Calculated properties

formula	case	functional	remark	electron energy at the peak of the ionization cross section [eV]
gaseous XeF	name: xenon monofluoride	binary-encounter-Bethe (BEB) theory on G0W0 levels//ωB97X-D3(BJ)	not checked against measurements	78
gaseous AlCl(NHtBu)	name: (tert-butylamido)chloroaluminium	binary-encounter-Bethe (BEB) theory on G0W0 levels//ωB97X-D3(BJ)	not checked against measurements	69
gaseous Al(SH)2	name: bis(sulfanyl)aluminium	binary-encounter-Bethe (BEB) theory on G0W0 levels//ωB97X-D3(BJ)	not checked against measurements	56
gaseous As(SH)3	name: tris(sulfanyl)arsine	binary-encounter-Bethe (BEB) theory on G0W0 levels//ωB97X-D3(BJ)	not checked against measurements	58
gaseous Si(NH2)(OMe)3	name: aminotrimethoxysilane	binary-encounter-Bethe (BEB) theory on G0W0 levels//ωB97X-D3(BJ)	not checked against measurements	82
gaseous 2-C4F6	name: hexafluoro-2-butyne	binary-encounter-Bethe (BEB) theory on G0W0 levels//ωB97X-D3(BJ)	not checked against measurements	112
gaseous TeO2Br2	name: dibromodioxotellurium	binary-encounter-Bethe (BEB) theory on G0W0 levels//ωB97X-D3(BJ)	not checked against measurements	74
gaseous GaMe(OSiMe3)	name: methyl(trimethylsiloxo)gallium	binary-encounter-Bethe (BEB) theory on G0W0 levels//ωB97X-D3(BJ)	not checked against measurements	72
gaseous AsMe2(iPr)	name: isopropyldimethylarsine	binary-encounter-Bethe (BEB) theory on G0W0 levels//ωB97X-D3(BJ)	not checked against measurements	68
gaseous AsF2	name: arsenic difluoride	binary-encounter-Bethe (BEB) theory on G0W0 levels//ωB97X-D3(BJ)	not checked against measurements	94
gaseous AsO2Cl	name: chlorodioxoarsenic	binary-encounter-Bethe (BEB) theory on G0W0 levels//ωB97X-D3(BJ)	not checked against measurements	83
gaseous HNEt2	name: diethylamine	binary-encounter-Bethe (BEB) theory on G0W0 levels//ωB97X-D3(BJ)	not checked against measurements	74
gaseous Ga(NH2)3	name: triamidogallium	binary-encounter-Bethe (BEB) theory on G0W0 levels//ωB97X-D3(BJ)	not checked against measurements	80
gaseous AlH2(SiMe3)	name: dihydrido(trimethylsilyl)aluminium	binary-encounter-Bethe (BEB) theory on G0W0 levels//ωB97X-D3(BJ)	not checked against measurements	63
gaseous n-C4F9	name: nonafluorobutyl radical	binary-encounter-Bethe (BEB) theory on G0W0 levels//ωB97X-D3(BJ)	not checked against measurements	118